Computed values

Task: estimate the SevenNet-l3i5 (machine-learned potential) result for PdKCsI2Cl2 (space group P2/m) (remark: doubtful: the cell and its end members may not have kept one structure).
Answer: ΔE_mix vs. Pmmm CsKPdCl4 and Pmmm CsKPdI4 -11.42 meV per atom